At the r2SCAN level, the (001) surface of Y2CoAl4Ge2 [I4/mmm] (9.7 Å film) shows a density of electronic states g(E) within roughly 0.2 eV on either side of the Fermi level of 0.606 states/eV per atom.
According to r2SCAN, the Au2Ag3(010) surface [Immm] (thickness t = 6.1 Å) has a density of electronic states g(E) within roughly 0.2 eV on either side of the Fermi level of 0.292 states/eV per atom.
According to LDA, a (110) film of Sc2NiAl (ca. 9 Å thick, outermost aluminum exchanged for magnesium) has a density of electronic states g(E) within roughly 0.2 eV on either side of the Fermi level of 0.932 states/eV per atom.
According to r2SCAN+rVV10, the (101) surface of Hf4FeSi [P4/mcc] (8.2 Å film) has a density of electronic states g(E) within roughly 0.2 eV on either side of the Fermi level of 0.961 states/eV per atom.
According to PBEsol, a (10-10) film of Zr3RhCo2Ga3 (about 12 Å thick (on the ordered crystal's own axes)) has a density of electronic states g(E) within roughly 0.2 eV on either side of the Fermi level of 0.724 states/eV per atom.
According to r2SCAN+D3(BJ), MgSc4PdCu2 [R-3m] has a density of electronic states g(E) within roughly 0.2 eV on either side of the Fermi level of 0.713 states/eV per atom.
According to HSE06, the (110) surface of Sr2In3Bi2 [C2/m] (4.7 Å film) (remark: doubtful) has a density of electronic states g(E) within roughly 0.2 eV on either side of the Fermi level of 0.331 states/eV per atom.
According to PBEsol, a (11-20) film of RhCo3Pt (~8 Å thick) has a density of electronic states g(E) within roughly 0.2 eV on either side of the Fermi level of 1.270 states/eV per atom, a DOS spin polarization near E_F of -32.40 % and a maximum atom-resolved spin moment of 1.979 μB.